Calculated properties

With RPBE on rescaled PBEsol geometries, we obtain for a free-standing 1.13 nm thick (111) film of Pt [Fm-3m] (5 atomic layers, with 7.5 O atoms/nm² adsorbed in an ordered layer on the top face) (remark: this method missed its lab check on elements' work functions) an average work function of the top and bottom surfaces of 5.72 eV. Calculations on the zirconium-zirconium pair (Zr_{Si}–Zr_{Si}) in quartz (SiO2) [No. 154] (net spin moment: 0 μB for charge 0, 1 μB for charge -1, metastable defect configuration for charge 0) with DD-r2SCAN (remark: the same atoms are lower as another defect; the pair isn't bound at some charges) yield a (-1/0) level relative to the valence band maximum of 8.61 eV and a (-1/0) level's depth below the conduction band minimum of 1.97 eV. With r2SCAN on HSE06 geometries, we obtain for vanadium (V, which isn't a vacancy) on Al's site in wurtzite AlN [P63mc] (charge 0, spin 1, about C3v symmetry, nucleus: N with 3 Al at 1.87 to 1.89 Å and 1 V at 1.97 Å, 1.97 Å from the atom with the most spin, mean of 3 alike) a CQ(¹⁴N) of -0.12 MHz and a spin density integrated over the atom's Voronoi cell of 0.021 electrons. Calculations on an O atom (bonded to 4 In; 2.44 Å from the defect) at an O vacancy holding one H (charge +1; as H on metal; the missing O was bonded to 4 In; nearest metals In at 2.0 Å, In at 2.4 Å, In at 2.5 Å, In at 2.7 Å and Zn at 3.1 Å) in indium zinc oxide (amorphous, 5 In per 1 Zn) with HSE06 on r2SCAN geometries (remark: such values missed their lab check; a learned potential made the glass) yield a NQCC C_Q for ¹⁷O of 2.52 MHz. Calculations on an In atom (bonded to 6 O; 3.40 Å from the defect) at an O vacancy holding two H (charge +2; as one H on metal and a hydroxyl; the missing O was bonded to 3 Ga; nearest metals Ga at 1.9 Å, Ga at 2.0 Å, Ga at 2.4 Å, In at 3.3 Å and Ga at 3.3 Å) in amorphous In-Ga oxide (In:Ga = 1:1) with DFT (r2SCAN) (remark: not checked against measurements; a learned potential made the glass; without the cell's charged background, about 0.2 eV higher per unit of positive charge; with the core hole its sign may differ) yield an In 1s binding energy shift in the initial-state approximation, relative to the In mean in the pristine film of -0.10 eV and an initial-state chemical shift of the In 1s XPS binding energy from the same atom's defect-free value of 0.08 eV. With ωB97X-D3(BJ), we obtain for the protonolysis reaction SiCl(CH3)3(g) + HBr(g) → SiBrCl(CH3)2(g) + CH4(g) a H–C internuclear separation for the new bond in the second-listed product of 1.10 Å and a second-product Mayer bond order for the newly created H–C bond of 1.00. Calculations on an extra Rh atom in OSG (SiCOH) in which one quarter of the bridges are CH2 (0 charge state, average over supercells) with DFT (r2SCAN) (remark: the glass is a bond-switching model) yield a Bader charge on the rhodium (Rh) atom before migration of -0.01 e, a net spin moment at the start of migration of 1 μ_B, a closest-atom distance from Rh at the starting site for migration of 1.86 Å and a distortion energy of the amorphous matrix in the initial state of migration of 4.11 eV. With LAK ΔSCF on r2SCAN geometries, we obtain for a Ga atom (neighbours O at 1.74, 1.76 and 1.79 Å; nearest metal Zn at 3.02 Å; 2.45 Å from the defect) at an O vacancy (charge +2; the missing O was bonded to 1 Ga and 2 Zn; nearest metals Zn at 2.4 Å, Ga at 2.4 Å, Zn at 3.0 Å, Zn at 3.2 Å and Zn at 3.5 Å) in amorphous Ga-Zn oxide (Ga:Zn = 1:2) (remark: not checked against measurements; a learned potential made the glass; without the cell's charged background, about 0.2 eV higher per unit of positive charge) a ΔEB(Ga 2p) with respect to the pristine-film Ga average of 0.67 eV. With PBEsol on HSE06 geometries, we obtain for the lutetium-aluminum pair (Lu_{Hf}–Al_{Hf}) in monoclinic HfO2 (charge -1, spin 1/2, about C1 symmetry, nucleus: Hf with 7 O at 2.03 to 2.28 Å, 3.72 Å from the atom with the most spin) (remark: this charge is never the stable one) a spin density integrated over the atom's Voronoi cell of 0.001 electrons. With DFT (LDA), we obtain for anatase TiO2 co-doped with 1 Sc and 1 Sb on Ti sites per 16 formula units (lowest-energy configuration found, zero stress, space group Pm, axes of the ideal anatase cell with a ≤ b) (remark: not checked against measurements) a lattice constant a of 3.760 Å, a cell length b of 3.764 Å, a c-axis lattice constant of 9.568 Å, a V per formula unit of 33.86 Å3 and a max(abs(α − 90°), abs(β − 90°), abs(γ − 90°)) of 0.1 degrees. With DFT (r2SCAN), we obtain for monoclinic (P21/c) Hf0.5Zr0.5O2 with La on 3.12% of cation sites and H on 1.56% of anion sites (zero stress, one Zr16Hf15LaO63H special quasirandom structure (SQS)) a mean static relative permittivity at constant strain of 19.3, a smallest principal component of the clamped static dielectric tensor of 16.0, an ε2^S (static, ε1^S ≤ ε2^S ≤ ε3^S, principal values) of 20.1 and an ε_max^S (static, largest principal value) of 21.7. Calculations on PH3 on fluorinated bixbyite Y2O3(111) (9.3 F/nm²) (adsorbed as the whole molecule, 0.52 per square nanometre) with ωB97M-V//r2SCAN+rVV10 (remark: not checked against measurements; one of several forms of this termination) yield an adsorption energy (negative if bound) of -0.49 eV. With DFT (LDA), we obtain for antipolar orthorhombic Pbca HfO2 with cation fractions of 3.12% barium and 6.25% tantalum (zero stress, one Hf29Ta2BaO64 special quasirandom structure (SQS)) (remark: not checked against measurements) a smallest of the three pseudocubic lattice parameters of 4.966 Å, a middle pseudocubic lattice parameter of 5.020 Å and a length of the longest pseudocubic cell edge of 5.191 Å. With DFT (r2SCAN), we obtain for the 11 non-hydroxyl O atoms (those within 4 Å of the defect) at interstitial H (charge -1; as a hydroxyl; nearest metals Ga at 2.4 Å, Ga at 2.6 Å, Zn at 2.7 Å, Ga at 2.8 Å and In at 3.0 Å) in amorphous In-Ga-Zn oxide (In:Ga:Zn = 1:4:1) (remark: not checked against measurements; a learned potential made the glass; it may ionize in a larger cell; metals trap two of the electrons, and in HSE06 such forms are almost never as stable as charge +1; without the cell's charged background, about 0.2 eV higher per unit of positive charge) an average initial-state O 1s core-level binding energy shift relative to the same atoms in the defect-free structure of -0.08 eV. With binary-encounter-Bethe (BEB) theory on G0W0 levels//ωB97X-D3(BJ), we obtain for gaseous BMe2(hfac) (name: (hexafluoroacetylacetonato)dimethylborane) (remark: not checked against measurements) a total electron-impact ionization cross section at 12 eV of 0.223 Å², a total electron-impact ionization cross section at 15 eV of 1.48 Å², a total electron-impact ionization cross section at 20 eV of 5.49 Å², a total electron-impact ionization cross section at 30 eV of 13.5 Å², a total electron-impact ionization cross section at 50 eV of 21.7 Å² and a total electron-impact ionization cross section at 70 eV of 24.6 Å². With r2SCAN on HSE06 geometries, we obtain for the silicon-carbon pair (Si_{Zr}–C_{O}) in monoclinic ZrO2 [No. 14] (charge +1, spin 1/2, on the O site with 4 Zr at a mean 2.21 Å, about C1 symmetry, nucleus: Si with 3 O at 1.64 to 1.67 Å and 1 C at 1.86 Å, part of the defect, 1.86 Å from the atom with the most spin) (remark: this charge is never the stable one) a spin density integrated over the atom's Voronoi cell of 0.023 electrons.